MnSnCl4 [Pmn2_1]; r2SCAN+U+rVV10; nearest neighbours (Mn–Cl) 2.40 Å; nearest neighbours (Sn–Cl) 2.62 Å